Simulation summary

* Cd5S2Se2Te (space group I-4m2), [001] axis strained uniaxially by -4.5%: r2SCAN hole mass (harmonic mean over directions) 0.304 m_e, energy relative to the unstrained cell 3.739 meV/atom, uniaxial stress, positive in tension -0.862 GPa
* Ge4SSeTe2 (space group Cm): LDA hole mass (harmonic mean over directions) 0.315 m_e